Simulation summary

## amorphous In-Zn oxide (In:Zn = 1:1), O atom (bonded to 3 In and 1 Zn; 2.05 Å from the defect) at interstitial H (charge +1; as a hydroxyl; nearest metals In at 2.6 Å, In at 2.7 Å, In at 2.7 Å, In at 2.8 Å and In at 2.9 Å)
HSE06 on r2SCAN geometries results
remark: such values missed their lab check; a learned potential made the glass
quadrupole coupling C_Q of ¹⁷O: -2.92 MHz

## In-Ga-Zn oxide (amorphous, 5:1:3 metal atomic ratio), O atom (bonded to 1 In, 1 Ga and 1 Zn; 3.04 Å from the defect) at an O vacancy (charge 0; the missing O was bonded to 4 In; nearest metals In at 1.8 Å, In at 1.9 Å, In at 1.9 Å, In at 3.6 Å and In at 3.7 Å)
LAK on r2SCAN geometries results
remark: such values missed their lab check; a learned potential made the glass
quadrupole coupling C_Q of ¹⁷O: -4.55 MHz

## In-Ga-Zn oxide (amorphous, 1:3:6 metal atomic ratio), O atom (bonded to 2 In and 1 Ga; 1.69 Å from the defect) at interstitial H (charge -1; as a hydroxyl; nearest metals Ga at 2.5 Å, Zn at 2.7 Å, Ga at 2.8 Å, Zn at 2.9 Å and In at 2.9 Å)
HSE06 on r2SCAN geometries results
remark: such values missed their lab check; a learned potential made the glass; metals trap two of the electrons, and in HSE06 such forms are almost never as stable as charge +1; includes a lasting rearrangement of the glass
quadrupole coupling C_Q of ¹⁷O: 3.65 MHz

## a-GaZnO (Ga:Zn = 5:1), O atom (bonded to 3 Ga; 2.19 Å from the defect) at an O vacancy (charge +2; the missing O was bonded to 3 Ga; nearest metals Ga at 2.0 Å, Ga at 2.2 Å, Ga at 2.2 Å, Ga at 3.1 Å and Ga at 3.6 Å)
HSE06 on r2SCAN geometries results
remark: such values missed their lab check; a learned potential made the glass
quadrupole coupling C_Q of ¹⁷O: 6.60 MHz